First-principles data

Q: What does PBE+D3 give for a neutral Cd vacancy in PbCdI4 (R-3m) (24-atom cell) (remark: doubtful: the moment doesn't fit the electron count, so bands are partly filled on this k-mesh)?
A: The calculated widest gap near the Fermi level is 2.095 eV and the calculated gap between filled and empty levels is 0.000 eV.

Task: estimate the PBE result for a Si dopant on a Ga site (SiGa) (next to 4 Bi) in Bi3 Ga5 P2 (#44) (10% Si doping).
Answer: density of states within about 0.4 eV of the Fermi level 0.174 states/eV per atom

Q: What does PBEsol give for rock-salt SrO?
A: The lattice constant a is 5.134 Å, the density is 5.086 g/cm³, the mean distance to the nearest neighbour is 2.567 Å and the shortest distance between two atoms is 2.567 Å.
Measurements on it find a = 5.15 Å (rock salt) and a density of 5.1 g/cm³ (rock-salt).

Q: What does r2SCAN give for a (10-11)-oriented surface of Ba1 Cd2 P2 (#164) (3.4 Å thick film)?
A: The electron affinity is 2.4 eV.